{"formula": "triclinic BiSb3Ge2O10", "sg": "P1", "xc": "MACE-MPA-0+D3(BJ) (machine-learned potential)", "VRH shear modulus G [GPa]": 27.75, "Young's modulus E in the Hill approximation [GPa]": 70.70, "maximum zone-centre phonon frequency ω_max of the modelled cell [1/cm]": 790.7, "alloy formation enthalpy from the Cmc21 parent compounds Bi2GeO5 and Sb2GeO5 [meV/atom]": -0.806, "Voigt-Reuss-Hill Poisson ratio ν_VRH": 0.274, "polycrystalline longitudinal sound velocity [km s⁻¹]": 3.806}